First-principles data

When the reaction of [Ge(OH)$_{4}$] with C$_{3}$H$_{6}$O$_{3}$ in water to give [Ge(C$_{3}$H$_{4}$O$_{3}$)(OH)$_{2}$(H$_{2}$O)] and H$_{2}$O (ligand, in any protonation state: L-lactate) is calculated with LC-ωPBE-D3(BJ)/SMD//B3LYP-D4 with no outer waters (remark: not checked against measurements, and ωB97M-V/SMD's mean absolute error on binding constants is 8.1 log units), the logarithmic equilibrium constant log K at 25 °C is -0.8.

When the solution-phase reaction HF + [GeF$_{2}$(OH)$_{4}$]²⁻ → H$_{2}$O + [GeF$_{3}$(OH)$_{3}$]²⁻ (solvent: water) is calculated with r2SCAN-D4/SMD//B3LYP-D4 with no outer waters (remark: not checked against measurements, and ωB97M-V/SMD's mean absolute error on binding constants is 8.1 log units), the logarithmic equilibrium constant log K at 25 °C is 10.9.

When [Ti(OH)$_{4}$(H$_{2}$O)$_{2}$](aq) + C$_{4}$H$_{7}$NO$_{4}$ ⇌ [Ti(C$_{4}$H$_{6}$NO$_{4}$)(OH)$_{3}$(H$_{2}$O)](aq) + 2 H$_{2}$O (ligand, in any protonation state: L-aspartate) is calculated with r2SCAN-D4/SMD//B3LYP-D4 with 12 explicit outer waters (remark: not checked against measurements, and ωB97M-V/SMD's mean absolute error on binding constants is 1.8 log units), the logarithmic equilibrium constant log K at 25 °C is 5.8.

When the aqueous equilibrium [Si(C6H4O2)(OH)3]⁻ + C6H6O2 ⇌ [Si(C6H4O2)2(OH)]⁻ + 2 H2O (ligand, in any protonation state: catecholate) is calculated with r2SCAN-D4/SMD//B3LYP-D4 with no outer waters (remark: not checked against measurements, and ωB97M-V/SMD's mean absolute error on binding constants is 8.1 log units), the logarithmic equilibrium constant log K at 25 °C is 4.2.

When the reaction [MoO$_{3}$(C$_{2}$H$_{4}$NO$_{2}$)(H$_{2}$O)]⁻ + C$_{2}$H$_{5}$NO$_{2}$ ⇌ [MoO$_{3}$(C$_{2}$H$_{4}$NO$_{2}$)(C$_{2}$H$_{5}$NO$_{2}$)]⁻ + H$_{2}$O in aqueous solution (ligand, in any protonation state: glycinate) is calculated with ωB97M-V/SMD//B3LYP-D4 with 12 explicit outer waters (remark: not checked against measurements, and ωB97M-V/SMD's mean absolute error on binding constants is 1.8 log units), the logarithmic equilibrium constant log K at 25 °C is 0.4 and the standard Gibbs free energy change for the reaction at 25 °C is -2.3 kJ/mol.

When the aqueous equilibrium [TiO(H2O)5]²⁺ + C6H8O7 ⇌ [Ti(C6H7O7)(OH)(H2O)3]²⁺ + 2 H2O (ligand, in any protonation state: citrate) is calculated with ωB97M-V/SMD//B3LYP-D4 with no outer waters (remark: not checked against measurements, and ωB97M-V/SMD's mean absolute error on binding constants is 8.1 log units), the logarithmic equilibrium constant log K at 25 °C is 0.0 and the standard Gibbs free energy change for the reaction at 25 °C is 0.2 kJ/mol.

When the aqueous equilibrium [Ti(OH)4(H2O)2] + HSO3⁻ + H⁺ ⇌ [Ti(SO3)(OH)2(H2O)2] + 2 H2O (ligand, in any protonation state: sulfite) is calculated with ωB97M-V/SMD//B3LYP-D4 with 12 explicit outer waters (remark: not checked against measurements, and ωB97M-V/SMD's mean absolute error on binding constants is 1.8 log units), the logarithmic equilibrium constant log K at 25 °C is 8.6 and the standard Gibbs free energy change for the reaction at 25 °C is -49.1 kJ/mol.

When the aqueous ligand substitution [WOCl(OH)$_{2}$(H$_{2}$O)$_{2}$] + H⁺ + Cl⁻ → [WOCl$_{2}$(OH)(H$_{2}$O)$_{2}$] + H$_{2}$O is calculated with PBE0-D3(BJ)/SMD//B3LYP-D4 with 12 explicit outer waters (remark: not checked against measurements, and ωB97M-V/SMD's mean absolute error on binding constants is 1.8 log units), the logarithmic equilibrium constant log K at 25 °C is 1.7.